{"compound": "VAuLi2O2", "space_group": "P-3m1", "method": "HSE", "calculated energy band gap [eV]": 0.00}
{"compound": "CoS", "space_group": "P4/nmm", "method": "r2SCAN+rVV10", "average Bader charge of Co [e]": 0.55, "average Bader charge of S [e]": -0.55}
{"compound": "YTlK2Cl6", "space_group": "P21/c", "method": "r2SCAN+rVV10", "average Bader volume per K atom [Å³]": 21.7, "average Bader volume per Tl atom [Å³]": 32.0, "average Bader volume per Y atom [Å³]": 13.8, "average Bader volume per Cl atom [Å³]": 35.4}
{"compound": "GaPoCl", "space_group": "Pnnm", "method": "r2SCAN shifted to the HSE06 gap + SOC", "calculated E_onset − E_g [eV]": 0.02, "threshold energy for direct absorption of 10 per micrometer [eV]": 2.24, "coefficient of direct absorption for 589 nm light [per μm]": 7.5, "ideal PCE at 0.5 μm absorber thickness (direct transitions only) [%]": 29.2}
{"compound": "ZnCu5O8", "space_group": "F-43m", "method": "r²SCAN", "K_0 [GPa]": 187}
{"compound": "BaRhBi2", "space_group": "Cmcm", "method": "r2SCAN+rVV10", "n(Ba 5p) per atom summed over filled states": 6.0, "occupied Ba 5p band center relative to the Fermi level [eV]": -13.88, "n(Rh 4d) per atom summed over filled states": 8.6, "occupied Rh 4d band center relative to the Fermi level [eV]": -2.18, "n(Bi 6s) per atom summed over filled states": 1.8, "occupied Bi 6s band center relative to the Fermi level [eV]": -11.04}
{"compound": "Au2Cu2Ti", "space_group": "C2/m", "method": "r²SCAN", "wavelength of the dip in R(λ) [nm]": 480, "reflectivity at the dip [%]": 48}
{"compound": "In5Zn3La2", "space_group": "Ibam", "method": "r²SCAN", "unscreened intraband plasma energy [eV]": 3.78, "minimum unscreened plasma energy over polarizations [eV]": 2.80, "ħω of the lowest plasmon [eV]": 11.97, "plasmonic figure of merit −ε′/ε″ at 633 nm": 0.06, "solar-weighted absorptance of an optically thick sample [%]": 39, "luminous transmittance T_lum for a 10 nm thin film [%]": 16}
{"compound": "Sn3Ba5", "space_group": "I4/mcm", "method": "r²SCAN", "Ba-5d N(E_F) per eV per Ba atom": 0.16, "Sn-5s N(E_F) per eV per Sn atom": 0.010, "Sn-5p N(E_F) per eV per Sn atom": 0.18}
{"compound": "Zn3HfSc", "space_group": "Cmcm", "method": "r²SCAN", "Zn–Zn nearest-neighbor distance [Å]": 2.45, "minimum hafnium–zinc bond distance d_min [Å]": 2.86, "minimum scandium–zinc bond distance d_min [Å]": 2.91}
{"compound": "Cr2InF6", "space_group": "C2", "method": "r2SCAN + SOC", "MCA constant [MJ/m³]": 0.48, "E_MCA [meV per magnetic atom]": 0.22}
{"compound": "Ra", "space_group": "Im-3m", "method": "r²SCAN", "unscreened intraband plasma energy [eV]": 2.81, "ħω of the lowest plasmon [eV]": 6.19, "plasmonic figure of merit −ε′/ε″ at 633 nm": 0.40, "solar-weighted absorptance of an optically thick sample [%]": 41, "luminous transmittance T_lum for a 10 nm thin film [%]": 39, "average interband ε₂ between 800 and 2500 nm": 23}
{"compound": "Pt5NbTi4", "space_group": "P4/mmm", "method": "r²SCAN", "K_0 [GPa]": 218}
{"compound": "Cs4HTeI", "space_group": "I4mm", "method": "HSE", "calculated E_g^dir [eV]": 2.90, "calculated band-gap energy (incl. SOC) [eV]": 2.67, "calculated E_g^dir (with SOC) [eV]": 2.67}
{"compound": "Rh2Mg3Si", "space_group": "Fd-3m", "method": "r²SCAN", "K_0 [GPa]": 113}
{"compound": "Ir5TiSc2B2", "space_group": "P4/mbm", "method": "r²SCAN", "product of resistivity and electron mean free path along the least favourable axis [×10⁻¹⁶ Ω m²]": 289}
{"compound": "LaPb2KCl8", "space_group": "Pmmm", "method": "r2SCAN+rVV10", "minimum lead–chlorine bond distance d_min [Å]": 2.84, "minimum lanthanum–chlorine bond distance d_min [Å]": 2.89, "minimum potassium–chlorine bond distance d_min [Å]": 3.08}
{"compound": "Li3Ca2RuO6", "space_group": "C2/m", "method": "r²SCAN", "E_above_hull [meV per atom]": 35, "cohesive energy [eV/atom]": 4.93, "ρ_calc [g/cm^3]": 3.71}
{"compound": "AlZrRh2", "space_group": "Fm-3m", "method": "r²SCAN", "minimum rhodium–aluminum bond distance d_min [Å]": 2.73, "minimum rhodium–zirconium bond distance d_min [Å]": 2.73}
{"compound": "GeSb4Te4", "space_group": "P-3m1", "method": "r2SCAN+rVV10", "unscreened plasma frequency [eV]": 0.64, "r.m.s. Fermi speed [×10⁵ m/s]": 4.36, "resistivity–mean free path product (ρλ) [×10⁻¹⁶ Ω m²]": 568, "lowest free-carrier plasma energy [eV]": 0.35, "ω_p,max [eV]": 0.75, "resistivity × MFP along the best axis [×10⁻¹⁶ Ω m²]": 427}
{"compound": "Zn7Cu2", "space_group": "P-31m", "method": "r²SCAN", "average interband ε₂ between 800 and 2500 nm": 40}
{"compound": "UIBr2", "space_group": "Cmcm", "method": "r2SCAN+rVV10", "in-plane m_h* [mₑ]": 1.4, "hole DOS effective mass [mₑ]": 4.3, "effective density of states at the valence band edge at room temperature [cm^-3]": 2.2e+20, "energy separation to the next valence band of the same spin [eV]": 0.00, "energy spacing ΔE between the α- and β-spin valence-band tops [eV]": 1.85}
{"compound": "C12H14ClN5O4", "space_group": "P-1", "method": "r2SCAN+rVV10", "n(C 2p) per atom summed over filled states": 2.4, "C 2p-band center vs. VBM (occupied states) [eV]": -6.11, "n(H 1s) per atom summed over filled states": 0.6, "H 1s-band center vs. VBM (occupied states) [eV]": -6.13, "n(O 2p) per atom summed over filled states": 4.3, "O 2p-band center vs. VBM (occupied states) [eV]": -4.87}
{"compound": "CH3O3PPb", "space_group": "R-3", "method": "r2SCAN+rVV10", "electron effective mass [mₑ]": 1.50}